| Formula | Space group | System | Functional | Result |
|---|---|---|---|---|
| FrIr2B2(001) surface | I4/mmm | - | r²SCAN+rVV10 | surface energy γ 0.40 J/m2 |
| LiBiF6(01-12) surface | R-3 | - | band alignment in G0W0 (on r²SCAN's bands) | IP (G0W0) 13.32 eV; EA (G0W0) 6.22 eV |
| rocksaline MgMoN2 | - | - | HSE06 | theoretical lowest direct bandgap 2.38 eV; theoretical E_g (with SOC) 1.24 eV |
| δ-Pd2Al3 | P-3m1 | - | MS2 | formation energy per atom -0.78 eV atom⁻¹ |
| Ni2PtGa3 | Cmmm | (041) surface, no spin | r²SCAN | surface energy γ 1.53 J/m2 |
| Zr2Ti19Al39 | Pmm2 | - | r²SCAN | bulk elastic modulus 116 GPa |
| Al2Te3(110) surface | Cmc2_1 | - | r²SCAN | surface energy γ 0.27 J/m2 |
| Ag2Ga3AlO6(OH)2 | Pm | - | r²SCAN | net magnetic moment μ 0.00 μ_B/atom |